First-principles data

S on N's site with added H near the interface of SiO2 on the polar faces of GaN, in the GaN, 3.9 Å away from interface 1 with SiO$_2$, gallium face (0001) by HSE (remark: one site in one model; shallow levels aren't counted) => stable charge state q at E$_F$ = E$_V$ (GaN) 2 e, stable defect charge state at E$_F$ = E$_C$ of GaN 0.00 e